Computed values

1. Co2FeGe (space group P4/mmm, No. 123): DFT-r2SCAN mean interband ε2 from 800 to 2500 nm 15
2. Sr2CoTeO6 (space group P-1, No. 2): r²SCAN+U formation energy -2.24 eV per atom
3. FeCo5Ge3 (space group P63/mcm, No. 193): DFT-r2SCAN net magnetic moment 0.50 μB per atom
4. V3Fe (space group Fm-3m, No. 225): DFT-r2SCAN interband ε2 (0.5 eV) 63, interband ε2 (0.75 eV) 57, interband ε2 (1 eV) 51, interband ε2 (1.25 eV) 46, interband ε2 (1.5 eV) 41, interband ε2 (2 eV) 34
5. KLiSeO3·2H2O (space group P1): DFT-r2SCAN electrons per atom (filled shells, K 3p) 6.0, band centre from the valence band top (filled shells, K 3p) -12.00 eV, electrons per atom (filled shells, H 1s) 0.4, band centre from the valence band top (filled shells, H 1s) -6.95 eV, electrons per atom (filled shells, Se 4p) 2.2, band centre from the valence band top (filled shells, Se 4p) -4.40 eV
6. Sc3TaN4 (space group Cmmm, No. 65): DFT-HSE06 computed band gap with spin-orbit coupling 0.00 eV
7. YbSiF7 (space group P21, No. 4): DFT-r2SCAN electron density of states mass 27 m_e, effective density of conduction states at 300 K 3.5e+21 per cm³, distance to the next conduction band of its spin 0.00 eV, hole density of states mass 36 m_e, effective density of valence states at 300 K 5.3e+21 per cm³, distance to the next valence band of its spin 0.00 eV
8. YCu3Si2 (space group C2/m, No. 12): DFT-r2SCAN mean Bader charge (Y) 1.70 e, mean Bader charge (Cu) -0.22 e, mean Bader charge (Si) -0.52 e
9. Y2Co5Ge4 (space group Fmmm): DFT-r2SCAN electrons per atom (filled shells, Y 4d) 2.1, band centre from the Fermi level (filled shells, Y 4d) -2.42 eV, electrons per atom (filled shells, Co 3d) 7.9, band centre from the Fermi level (filled shells, Co 3d) -2.24 eV, electrons per atom (filled shells, Ge 4s) 1.4, band centre from the Fermi level (filled shells, Ge 4s) -9.54 eV
10. potassium hydroxide (space group P21/c, No. 14): DFT-r2SCAN bulk modulus 30 GPa
11. ruthenium diselenide (space group Pnnm, No. 58): DFT-r2SCAN elastic constant (C11) 226 GPa, elastic constant (C12) 63.4 GPa, elastic constant (C13) 112 GPa, elastic constant (C22) 325 GPa, elastic constant (C23) 61.4 GPa, elastic constant (C33) 249 GPa
12. MnZn3 (space group P63/mmc): DFT-r2SCAN wavelength (dip in reflectance) 570 nm, reflectance (dip in reflectance) 46 %
13. Ir2AgZn3 (space group Cmmm, No. 65): DFT-r2SCAN states at Fermi level with spin-orbit coupling 0.17 per eV per atom
14. MgCdGe2P4 (space group I-4, No. 82): DFT-r2SCAN field gradient Vzz (Mg) 1.06 ×10²¹ V/m², field gradient's asymmetry (Mg) 0.00, quadrupole coupling size (Mg) 5.12 MHz, highest NQR line (Mg) 1.54 MHz, field gradient Vzz (Cd) 4.96 ×10²¹ V/m², field gradient's asymmetry (Cd) 0.00
15. CaSc3Ru2 (space group P4/mmm): DFT-r2SCAN mean Bader basin volume (Ca) 19.5 Å³, mean Bader basin volume (Sc) 14.6 Å³, mean Bader basin volume (Ru) 28.5 Å³
16. RhCu4Zn5 (space group P4/mmm, No. 123): DFT-r2SCAN computed band gap 0.00 eV